SCAN+rVV10 run on Cd2Mg3ZnO6 in Cm, No. 8 (remark: doubtful: it includes the strain energy of another functional's geometry) finished: energy of mixing ΔE_mix (reference states: CdZn2O3 and CdMg2O3, both in space group P21) = -2.258 meV atom⁻¹